DFT results

We ran r²SCAN on Ti3Se [Cmcm] and found that its elastic stiffness C44 is 74.5 GPa, its elastic stiffness C55 is 74.0 GPa and its elastic stiffness C66 is 63.9 GPa.
When Cu₂Sr₃Sb₄ [C2/m] is calculated with r2SCAN+rVV10, the elastic stiffness C46 is 7.3 GPa.
We ran r²SCAN on Ca₃BO₃P [P6₃/mmc] and found that its elastic stiffness C11 is 171 GPa, its elastic stiffness C12 is 45.6 GPa, its elastic stiffness C13 is 32.4 GPa, its elastic stiffness C33 is 105 GPa and its elastic stiffness C44 is 38.4 GPa.
We ran r²SCAN on PdBaO₃ [C2/m] and found that its elastic stiffness C11 is 127 GPa, its elastic stiffness C12 is 48.9 GPa, its elastic stiffness C13 is 47.7 GPa, its elastic stiffness C22 is 140 GPa, its elastic stiffness C23 is 45.3 GPa and its elastic stiffness C33 is 245 GPa.
When Ni₂LaSrP₂ [P3̄m1] is calculated with r²SCAN, the elastic stiffness C11 is 176 GPa, the elastic stiffness C12 is 74.5 GPa, the elastic stiffness C13 is 57.6 GPa, the elastic stiffness C33 is 143 GPa, the elastic stiffness C44 is 46.9 GPa and the elastic stiffness C14 is -5.9 GPa.
We ran r²SCAN on GaMnNb [Imma] and found that its elastic stiffness C44 is 103 GPa, its elastic stiffness C55 is 93.0 GPa and its elastic stiffness C66 is 108 GPa.
When SrNaP₃O₉ [P1̄] is calculated with r²SCAN, the elastic stiffness C11 is 158 GPa, the elastic stiffness C12 is 28.0 GPa, the elastic stiffness C13 is 34.7 GPa, the elastic stiffness C22 is 92.6 GPa, the elastic stiffness C23 is 26.3 GPa and the elastic stiffness C33 is 73.1 GPa.
We ran r²SCAN on K₂PtC₄N₄Br₂ [P2₁/c] and found that its elastic stiffness C11 is 30.2 GPa, its elastic stiffness C12 is 9.7 GPa, its elastic stiffness C13 is 14.3 GPa, its elastic stiffness C22 is 17.5 GPa, its elastic stiffness C23 is 7.3 GPa and its elastic stiffness C33 is 28.4 GPa.